Formula & Symmetry & Case & Theory & Remark & Result \\
\hline
Li$_{2}$Na$_{2}$SeTe & P4mm & - & HSE06 & - & calculated band gap E$_{g}$ 2.09 eV \\
In$_{2}$GaBSb$_{2}$P$_{2}$ & Pmm2 & - & HSE06 & - & V/N 24.3 A^3/atom \\
Sc3MoRu2 & P4/mmm & - & r2SCAN & - & electronic DOS in a window of about ±0.2 eV centered on the Fermi energy 0.837 states/eV per atom \\
Sc$_{3}$CuO$_{6}$ & P$\bar{1}$ & +1.5% biaxial strain in the (010) plane & PBEsol & without LO-TO splitting & highest-frequency Γ mode without LO–TO splitting 658 1/cm \\